At the CCSD(T) with measured sublimation enthalpies and rev-vdW-DF2's formation energy of the solid level, the reaction 1/2 [ScCl3]2(g) + SiCl4(g) + 7/2 H2(g) → ScSi(s) + 7 HCl(g) shows a ΔH(298 K) of reaction of 6.53 eV. According to CCSD(T) with measured sublimation enthalpies, the reaction Rh(acac)(cod)(g) + 22 HCOOH(g) → Rh(s) + 35 CO(g) + 41/2 H2(g) + 11 H2O(g) (acac: acetylacetonate, cod: 1,5-cyclooctadiene) has a ΔH(298 K) of reaction of 20.43 eV. According to CCSD(T) with measured sublimation enthalpies, the reaction Ni(Me-amd)2(g) + 4 NH3(g) → Ni(s) + 8 HCN(g) + 11 H2(g) (Me-amd: N,N'-dimethylacetamidinate) has a ΔH(298 K) of reaction of 11.56 eV. According to CCSD(T) with measured sublimation enthalpies, conversion of one WCl6(g) with 3 HCHO(g) to W(s), releasing 3 CO(g) and 6 HCl(g) has a ΔH(298 K) of reaction of -0.22 eV. According to ωB97M(2) with measured sublimation enthalpies, the reaction 1/2 [Cu(Me-amd)]2(g) + 1/2 Al(CH3)3(g) → Cu(s) + 1/2 Al(Me-amd)(CH3)2(g) + 1/2 HMe-amd(g) + 1/4 C2H4(g) (HMe-amd: N,N'-dimethylacetamidine, Me-amd: N,N'-dimethylacetamidinate) (remark: the same calculation in ωB97M-V missed its lab check) has a ΔH(298 K) of reaction of -0.73 eV. At the ωB97M(2) with measured sublimation enthalpies level, the reaction Pt(CH3)3Cp(g) + 8 N2H4(g) → Pt(s) + 8 HCN(g) + 7 H2(g) + 8 NH3(g) (remark: the same calculation in ωB97M-V missed its lab check) shows a ΔH(298 K) of reaction of -2.72 eV.